Simulation summary

- BiRuO3 [R3m]: PBEsol formation energy -0.93 eV per atom
- ordered Mg0.5Cd0.25Zn0.25S [Cm, No. 8]: PET-MAD-S 1.6 (machine-learned potential) formation energy -1.29 eV per atom
- AgNa [Fd-3m, No. 227]: SevenNet-l3i5 (machine-learned potential) formation energy -0.05 eV per atom
- Mg6O7Zn [R-3m, No. 166]: PW91 formation energy -2.73 eV per atom
- ordered InP0.5Sb0.5 [R-3m, No. 166]: PET-OMat-S (machine-learned potential) formation energy 0.02 eV per atom
- AsCdScTa [Pmmn, No. 59]: PET-OMAD-S (machine-learned potential) formation energy -0.22 eV per atom
- ordered Hg0.5Cd0.5S0.5Se0.5 [Pmm2, No. 25]: LDA formation energy -0.41 eV per atom
- Ag2Ge3La2O10 [I4/mmm, No. 139]: r2SCAN+rVV10 (remark: doubtful: it includes the strain energy of another functional's geometry) formation energy -2.16 eV per atom